| Formula | Space group | System | Method | Remark | Result |
|---|---|---|---|---|---|
| rhombohedral Ba2BiTaO6 | - | - | GGA-PBE | - | energy difference ΔE with respect to the Fm-3m phase -20.02 meV atom⁻¹ |
| ZnPb3 | P63/mmc | - | MACE-MPA-0 (machine-learned potential) | - | energy difference ΔE with respect to the Fm-3m phase -13.44 meV atom⁻¹ |
| ordered Ba0.5Sr0.5ZrO3 | P4/mmm | - | rigid-ion Morse (force field) | - | energy difference ΔE with respect to the Fm-3m phase -1.76 meV atom⁻¹ |
| Cu2Te | Imm2 | - | revPBE+D3 | doubtful: it includes the strain energy of another functional's geometry | energy difference ΔE with respect to the Fm-3m phase -55.96 meV atom⁻¹ |
| Pb2ZrNbO6 | R3m | - | TPSS | doubtful: it includes the strain energy of another functional's geometry | energy difference ΔE with respect to the Fm-3m phase -9.60 meV atom⁻¹ |
| Ba2AlTaO6 | Fm-3m | started as R-3 | GGA-PBEsol | - | energy difference ΔE with respect to the Fm-3m phase 0.01 meV atom⁻¹; ν_VRH 0.252; polycrystalline longitudinal sound velocity 6.407 km s⁻¹; polycrystalline transverse sound velocity 3.691 km s⁻¹; Debye characteristic temperature from elastic data 525.6 K |
| tetragonal K2SnBr6 | - | - | GGA-PBEsol | doubtful: it includes the strain energy of another functional's geometry | energy difference ΔE with respect to the Fm-3m phase -9.55 meV atom⁻¹ |
| ordered BaZr0.5Ti0.5O3 | Fm-3m | started as R3m | rigid-ion Morse (force field) | - | energy difference ΔE with respect to the Fm-3m phase 0.00 meV atom⁻¹ |
| ZrS2 | P42/nmc | - | GGA-PBEsol | - | energy difference ΔE with respect to the Fm-3m phase -55.80 meV atom⁻¹ |
| Ni2In-type Rb2S | P63/mmc | - | SevenNet-l3i5+D3(BJ) (machine-learned potential) | - | energy difference ΔE with respect to the Fm-3m phase 52.30 meV atom⁻¹ |
| Na2S | P63/mmc | - | MACE-MPA-0+D3(BJ) (machine-learned potential) | - | energy difference ΔE with respect to the Fm-3m phase 66.89 meV atom⁻¹ |
| K2SnCl6 | P21/c | - | PBE+D3 | doubtful: it includes the strain energy of another functional's geometry | energy difference ΔE with respect to the Fm-3m phase 8.84 meV atom⁻¹ |
| monoclinic Ba2BiSbO6 | - | - | SevenNet-0 (machine-learned potential) | - | energy difference ΔE with respect to the Fm-3m phase -8.43 meV atom⁻¹ |